- Pd(111) with 1.0 F per nm² on its terrace, etch step *Pd + *F → PdF(g) (the Pd is an adatom, and takes F from the terrace), 1.05 nm² cell: r2SCAN+rVV10 (remark: r2SCAN+rVV10's magnetism here may be an artefact) Pd-F separation at the saddle point (bond formed in the reaction) 2.53 Å, Pd-F distance at the transition state, a bond that the reaction breaks, shorter of two 2.17 Å, Pd-F distance at the transition state, a bond that the reaction breaks, longer of two 2.53 Å, lower bound on the magnitude of the transition-state imaginary frequency 97 cm-1